Computed values

crystal & symmetry & case & functional & remark & result \\
\hline
SiO2(0001) (α-quartz, bare, siloxane termination) & - & reaction ZrCl4 → ZrCl3* + Cl* (dissociative adsorption), in-plane supercell area of 1.44 nm² & HSE06-D3(BJ)//r²SCAN+rVV10 & not checked against measurements & ΔE_ads of the pre-reaction complex (negative when bound) -0.57 eV; ΔE_rxn relative to the separated reactants, best site found 2.81 eV \\
HfO2 & Pca21 & Si on Hf's site next to Zr on Hf's site, charge +1, spin 1/2, about C1 symmetry, nucleus: O with 1 Si at 1.78 Å, 1 Hf at 2.48 Å and 1 Zr at 2.71 Å, with the most spin & HSE06 & the electron may be partly the host's own & ¹⁷O A_iso -51.4 MHz; electron–nuclear dipolar coupling constant T for ¹⁷O (A∥ = A_iso + 2T) -112 MHz; C_Q(¹⁷O) -10.8 MHz; EFG asymmetry (V_xx − V_yy)/V_zz 0.79; spin-up minus spin-down electron count in the atom's Voronoi cell 0.714 electrons; atomic s spin population ρ_s (PAW sphere) 0.012 electrons \\
a-Al2O3 (7.2 OH/nm²) & - & C atom (bonded to 2 H, O and C; one of 4 alike) of intact adsorbed Hf(OEt)4, areal coverage of 0.45 per square nanometer & PBEsol ΔSCF on r²SCAN+rVV10 geometries & its lab check passed, but had no case like this; one small patch, and a learned potential made the glass; the surface is metastable, as it has a lower form; a bond of the surface opens & C 1s BE (vs. E_vac of the adsorbate-free surface, one-point calibration to experiment) 290.84 eV \\
bare Ru(0001) & - & band of the antisymmetric deformation of CH3 bonded to O (2 modes per cell) at the reacting site before the step OMe* → O* + CH3* (earlier: OMe is adsorbed alone), 1.0 nm² cell & r²SCAN+rVV10 & such values missed their lab check in r2SCAN+rVV10 & intensity-weighted band center in the harmonic approximation 1464 cm⁻¹; harmonic frequency of the deuterated isotopologue (D replacing H) 1058 cm⁻¹ \\
HF-mediated Si–N bond cleavage in the Si(OH)3-NHSiH3 cluster model of SiN_x in water & - & with 6 extra explicit water molecules and 1 M etchant, via an associative route & r²SCAN-D4/SMD//B3LYP-D4 & this method missed its lab check & ΔG of the reactant complex vs. separated reactants (25 °C) 7.7 kJ/mol; Gibbs free energy of the first transition state (Si-F bond formation) relative to the separated reactants at 25 °C 41.2 kJ/mol; G(adduct intermediate) − G(separated reactants) at 25 °C -12.6 kJ/mol; ΔG_TS2 relative to the free reactants (Si-N breaking, T = 25 °C) -9.6 kJ/mol; ΔG_PC relative to isolated reactants (T = 25 °C) -39.9 kJ/mol \\
wet-etch step in which aqueous F⁻ breaks the Ge-O bond of the SiGe cluster model Ge(SiH3)3-OH & - & with 3 extra explicit water molecules and 1 M etchant, via an associative route & ωB97M-V/SMD//B3LYP-D4 & this method missed its lab check & ΔG of the reactant complex vs. separated reactants (25 °C) 26.9 kJ/mol; free energy of intermediate 1 (adduct) at 25 °C with respect to the separated reactants 33.9 kJ/mol; G(INT2, adduct) − G(separated reactants) at 25 °C 73.1 kJ/mol; ΔG_PC relative to isolated reactants (T = 25 °C) 80.2 kJ/mol \\
loss of one H atom from adsorbed AlHF to the surface, forming AlF* and H*, on Al-terminated Ni2Al3(10-11) & - & - & optB88-vdW//rev-vdW-DF2 & this method puts whole depositions too far uphill & ΔE_rxn (species adsorbed separately) -0.22 eV \\
otherwise clean Si(111)-2×2 with adatoms & - & band of the bend of GeH bonded to three Si (mixed with the bend of SiH bonded to four Si; 2 modes per cell) at the reacting site before the step H* + H* → H2(g) (at an adatom and the nearest rest atom (Si-H and Ge-H)), in-plane cell area of 1.5 nm² & PBEsol & not checked against measurements & I_IR per cell (E ⊥ surface) 0.0 km/mol \\
4H-SiC & P63mc & Be on C's site, 4H polytype, charge -1, spin 1/2, on the quasi-cubic site of C, about Cs symmetry, nucleus: Si with 4 C at 1.86 to 1.90 Å, 4.81 Å from the atom with the most spin, mean of 2 alike & DD-PBE0 on HSE06 geometries & the isotropic part lacks core polarization & A_iso(²⁹Si) -7.87 MHz; anisotropic ²⁹Si hyperfine constant b (A∥ = a + 2b) -1.04 MHz \\
reaction Ir(cod)(Cp)* → Ir(cyclo[CCHCHCHCH])(cod)* + H* on Ir(111) precovered with 1.2 (Cp) per nm² & - & 1.61 nm² cell, cod: 1,5-cyclooctadiene & r²SCAN+rVV10//rev-vdW-DF2 & the same calculation in rev-vdW-DF2 missed its lab check on clean surfaces' barriers; it binds differently on the clean surface & change in transition-state energy from the clean surface, with both energies relative to the gas 0.40 eV \\